DFT results

1. gaseous TaO(OH)3, name: trihydroxooxotantalum: B2GP-PLYP-D3(BJ)//ωB97X-D3(BJ) (remark: not checked against measurements; the ion is at best metastable) AEA -0.32 eV, vertical electron detachment energy of the anion 1.09 eV
2. gaseous SiEt2Cl2, name: dichlorodiethylsilane: ωB97M-V//ωB97X-D3(BJ) (remark: the ion is at best metastable) AEA -0.13 eV
3. gaseous SO(OH)2, name: sulfurous acid: ωB97M-V//ωB97X-D3(BJ) (remark: not checked against measurements) adiabatic electron affinity (anion is a weakly bound complex of fragments) 1.86 eV, vertical photodetachment energy of the anion (loosely associated fragments) 2.21 eV
4. gaseous PH2(SiH3), name: (silyl)phosphine: CCSD(T)//ωB97X-D3(BJ) (remark: not checked against measurements; the ion is at best metastable) AEA -0.63 eV, vertical electron detachment energy of the anion 0.59 eV
5. gaseous Rh(MeCp)(C2H4)2, name: bis(ethylene)(methylcyclopentadienyl)rhodium: PBE0-D3(BJ)//ωB97X-D3(BJ) (remark: not checked against measurements; the ion is at best metastable) AEA -0.18 eV, vertical electron detachment energy of the anion 0.47 eV
6. gaseous HfF(NH3), name: amminefluorohafnium: ωB97M-V//ωB97X-D3(BJ) (remark: not checked against measurements; a ground state's spin is unsure; more diffuse functions might bind the anion more) AEA 0.02 eV, vertical electron detachment energy of the anion 0.02 eV
7. gaseous AuI2, name: gold diiodide: CCSD(T)//ωB97X-D3(BJ) (remark: not checked against measurements; includes a large, rough spin-orbit shift) AEA 4.14 eV
8. gaseous GeMe2(OSiH3), name: dimethyl(siloxo)germanium: ωB97M-V//ωB97X-D3(BJ) (remark: not checked against measurements) AEA 1.86 eV